Simulation summary

r2SCAN predicts that Zr3MoO8 (space group I-42m) has a maximum local magnetic moment of 1.05 μ_B, a μ_0M_s of 0.00 T and an E(lowest non-FM order) − E(FM) of -6 meV per magnetic atom. HSE06 gives Ni1 P2 Rb2 (space group No. 63) a computed smallest direct gap of 2.01 eV. r2SCAN gives Cu1 Mn1 S4 W1 (space group No. 112) a maximum altermagnetic spin splitting of 0.56 eV, an avg. altermagnetic splitting ΔE$_{avg}$ of 0.154 eV and an energy of the lowest non-altermagnetic order relative to the lowest altermagnetic order of 5.1 meV per magnetic atom. HSEsol gives yttrium(III) telluride (space group No. 70) a volume of 33.9 Å^3/atom.